Q: What does SevenNet-0+D3(BJ) (machine-learned potential) give for the (11-20) B2AsSb surface (No. 156) (3.6 Å thick film)?
A: The surface formation energy is 1.17 J/m2.

Task: estimate the GGA-PBEsol result for Cd substituting for Tl in TlIn (R-3m) (1 in 16) (remark: doubtful).
Answer: N(E) within ~0.4 eV of EF 0.664 states/eV per atom

Task: estimate the LAK result for the (110) YLuN2 surface (No. 123) (4.7 Å thick film).
Answer: E_vac − E_VBM 3.01 eV

Task: estimate the SevenNet-l3i5 (machine-learned potential) result for Ba4Sn2TiNbO12 (I4/mmm).
Answer: atomic volume 14.4 Å³ per atom

Q: What does PBE+D3(BJ) give for a neutral Ga-on-S antisite in Ga4TeSe2S (P3m1) (32-atom cell) (remark: doubtful)?
A: The total spin moment per cell is 0.959 Bohr magnetons.

Q: What does GGA-PBEsol give for the (100) Pd2Ni3 surface (No. 12) (11.0 Å thick film)?
A: The N(E) within ~0.2 eV of EF is 1.622 states/eV per atom, the degree of spin polarisation around EF is -77.45 % and the maximum local spin moment is 0.817 Bohr magnetons.

Q: What does r²SCAN give for the (10-10) LiCaP surface (No. 189) (6.0 Å thick film) (remark: doubtful: it includes the strain energy of another functional's geometry)?
A: The surface formation energy is 1.13 J/m2.

Task: estimate the vdW-DF result for the neutral C vacancy (V(C)) in TiC (No. 166) (32-atom supercell at +3% (111) epitaxial strain).
Answer: N(E) within ~0.4 eV of EF 0.241 states/eV per atom

Q: What does vdW-DF give for Cl substituting for Se (next to 1 Sn and 2 Ti) in TiSn2S4Se2 (Cm) (25% Cl) (remark: doubtful)?
A: The total spin moment per cell is 0.012 Bohr magnetons and the maximum local spin moment is 0.004 Bohr magnetons.

Task: estimate the GGA-PBE result for BaSrHfTiO6 (Pmmm).
Answer: conduction-band effective mass 0.68 m_0

Q: What does PET-OMAD-S (machine-learned potential) give for a Mg-on-Si substitution (Mg(Si)) (next to 3 C) in Si3C (No. 160) (1 out of 21)?
A: The substitution energy is -0.41 eV.

Q: What does GGA-PBE give for Te5S3 (No. 221) (remark: doubtful: the cell and its end members may not have kept one structure)?
A: The alloy formation energy referenced to the Pm-3m phases of tellurium and sulfur is 9.556 meV/atom.

Q: What does vdW-DF-C09 give for CaSn3Se2S2 (No. 123)?
A: The incompressibility is 59 GPa.

Task: estimate the PBE+D3(BJ) result for a free-standing 2D crystal of α-TiBr3 (1L).
Answer: cleaving energy 0.26 J/m2

Q: What does GGA-PBEsol give for the (11-20) RbCd4As3 surface (No. 166) (8.9 Å thick film)?
A: The electron affinity is 3.97 eV.

Q: What does GGA-PBEsol give for the neutral Mn self-interstitial (Mn(i)) in CsMnSb (No. 129) (supercell of 24 atoms)?
A: The total spin moment per cell is 3.013 Bohr magnetons and the maximum local spin moment is 3.818 Bohr magnetons.